Simulation summary

## ordered GaSe0.75S0.25 (P3m1), neutral point defect v_S, biaxial ε∥ = -2.4% on (0001), 32 atoms/cell
PBE+D3(BJ) results
mean outward relaxation of the nearest neighbours around the defect: -0.190 Å
maximum displacement of a host atom from its unrelaxed position: 0.192 Å

## ordered Ge0.75Si0.25O2 (C2/m), neutral point defect v_Ge (site 1 of 2), calculated in a cell of 48 atoms
r²SCAN results
mean outward relaxation of the nearest neighbours around the defect: 0.075 Å
maximum displacement of a host atom from its unrelaxed position: 0.260 Å

## BeCd4Zn3Te8 (Pm), neutral point defect Zn_Cd (site 2 of 4), calculated in a cell of 32 atoms
LDA results
mean outward relaxation of the nearest neighbours around the defect: -0.132 Å
maximum displacement of a host atom from its unrelaxed position: 0.155 Å

## FeTi (Pm-3m), neutral point defect v_Ti, calculated in a cell of 32 atoms
GGA-PBEsol results
mean outward relaxation of the nearest neighbours around the defect: 0.036 Å
maximum displacement of a host atom from its unrelaxed position: 0.099 Å

## Al2O3 (R3m), neutral O vacancy (site 3 of 3), 35-atom cell
r²SCAN results
mean outward relaxation of the nearest neighbours around the defect: -0.114 Å
maximum displacement of a host atom from its unrelaxed position: 0.656 Å

## ordered In0.5Ga0.25Al0.25P (Pmm2), neutral point defect v_Ga, calculated in a cell of 32 atoms
GGA-PBE results
mean outward relaxation of the nearest neighbours around the defect: -0.061 Å
maximum displacement of a host atom from its unrelaxed position: 0.100 Å

## Mo2RuN3 (Cc), neutral point defect v_N (next to 5 Mo and 1 Ru), calculated in a cell of 36 atoms
r²SCAN results
mean outward relaxation of the nearest neighbours around the defect: -0.028 Å
maximum displacement of a host atom from its unrelaxed position: 0.141 Å

## Ge5Si (P6_3mc), neutral point defect v_Ge (site 5 of 5), calculated in a cell of 48 atoms
GGA-PBE results
mean outward relaxation of the nearest neighbours around the defect: -0.313 Å
maximum displacement of a host atom from its unrelaxed position: 0.347 Å

## Al3As2Sb (P3m1), neutral As vacancy (site 1 of 4), 36-atom cell
GGA-PBE results
mean outward relaxation of the nearest neighbours around the defect: -0.232 Å
maximum displacement of a host atom from its unrelaxed position: 0.497 Å

## Ti2AgIn (P4mm), neutral Ag vacancy, 32-atom cell
LDA results
mean outward relaxation of the nearest neighbours around the defect: -0.037 Å
maximum displacement of a host atom from its unrelaxed position: 0.111 Å

## PdCu4Al4Sn (Cm), neutral point defect Al_Cu (next to 4 Al, 3 Cu, 1 Pd and 2 Sn), calculated in a cell of 30 atoms
GGA-PBEsol results
mean outward relaxation of the nearest neighbours around the defect: 0.045 Å
maximum displacement of a host atom from its unrelaxed position: 0.141 Å

## Ge3Si3N8 (Pm), neutral Si vacancy (site 1 of 3), 28-atom cell
GGA-PBE results
mean outward relaxation of the nearest neighbours around the defect: 0.053 Å
maximum displacement of a host atom from its unrelaxed position: 0.241 Å

## GaF3 (R-3c), neutral point defect v_Ga, calculated in a cell of 32 atoms
GGA-PBE results
mean outward relaxation of the nearest neighbours around the defect: -0.018 Å
maximum displacement of a host atom from its unrelaxed position: 0.612 Å

## ordered Sn0.125Si0.875C (Pm), neutral point defect v_C (site 6 of 8), calculated in a cell of 32 atoms
GGA-PBE results
mean outward relaxation of the nearest neighbours around the defect: 0.010 Å
maximum displacement of a host atom from its unrelaxed position: 0.211 Å

## ZnF2 (Pbcn), neutral Zn vacancy, 24-atom cell
r²SCAN results
mean outward relaxation of the nearest neighbours around the defect: 0.185 Å
maximum displacement of a host atom from its unrelaxed position: 0.211 Å

## Li3Ga2 (R-3m), neutral point defect Ga_Li (next to 8 Ga and 6 Li), calculated in a cell of 35 atoms
GGA-PBEsol results
mean outward relaxation of the nearest neighbours around the defect: 0.015 Å
maximum displacement of a host atom from its unrelaxed position: 0.077 Å

## PtPd4 (R-3m), neutral Pd vacancy (next to 9 Pd and 3 Pt), 35-atom cell
GGA-PBEsol results
mean outward relaxation of the nearest neighbours around the defect: -0.046 Å
maximum displacement of a host atom from its unrelaxed position: 0.059 Å

## Ge2SiN4 (I-42d), neutral point defect v_Ge, calculated in a cell of 28 atoms
GGA-PBEsol results
mean outward relaxation of the nearest neighbours around the defect: 0.046 Å
maximum displacement of a host atom from its unrelaxed position: 0.126 Å

## Si2CGe (P3m1), neutral point defect v_Ge (site 2 of 3), calculated in a cell of 36 atoms
GGA-PBE results
mean outward relaxation of the nearest neighbours around the defect: -0.464 Å
maximum displacement of a host atom from its unrelaxed position: 0.528 Å

## ordered In0.4Ga0.4Al0.2As (R3m), neutral point defect Al_In (site 1 of 2), calculated in a cell of 40 atoms
GGA-PBE results
mean outward relaxation of the nearest neighbours around the defect: -0.139 Å
maximum displacement of a host atom from its unrelaxed position: 0.178 Å

## FeCo4Ni3 (P-4m2), neutral point defect Fe_Ni (next to 4 Co, 4 Fe and 4 Ni), calculated in a cell of 32 atoms
GGA-PBEsol results
mean outward relaxation of the nearest neighbours around the defect: 0.005 Å
maximum displacement of a host atom from its unrelaxed position: 0.014 Å

## Sc2PBr3 (P4/mmm), neutral point defect P_Br (2-fold site), calculated in a cell of 24 atoms
GGA-PBE results
mean outward relaxation of the nearest neighbours around the defect: -0.151 Å
maximum displacement of a host atom from its unrelaxed position: 0.189 Å

## Tl3Cl2I (P-6m2), neutral point defect v_I, calculated in a cell of 24 atoms
GGA-PBE results
mean outward relaxation of the nearest neighbours around the defect: -0.086 Å
maximum displacement of a host atom from its unrelaxed position: 0.199 Å

## TiGa3 (Pm-3m), neutral point defect Ti_Ga, calculated in a cell of 32 atoms
r²SCAN results
mean outward relaxation of the nearest neighbours around the defect: -0.017 Å
maximum displacement of a host atom from its unrelaxed position: 0.108 Å